compound & system & theory & remark & passivation reaction energy (negative if exothermic) exchanging atoms with N2 molecules and H2 molecules (Fermi level at mid-gap of amorphous InGaZnO4) [eV] & passivation reaction energy (negative if exothermic) from NH3, releasing H2 (Fermi level at mid-gap of amorphous InGaZnO4) [eV] \\
\hline
O-vacancy defect with NH added, near the a-SiO2/a-InGaZnO4 heterointerface & 0.3 Å from interface 1 on the amorphous SiO2 side & DFT (r2SCAN) & one site in one model; a nearby site is lower; a lower state of another sort isn't counted; the passivant doesn't stay bonded at the defect; includes a wider rearrangement of the stack; not checked against measurements & -0.90 & 0.09 \\